We ran r²SCAN on ZrFeZn₄ (F-43m) and found that its imaginary dielectric function ε2 (interband only) at 3 eV is 16 and its imaginary dielectric function ε2 (interband only) at 5 eV is 9.8.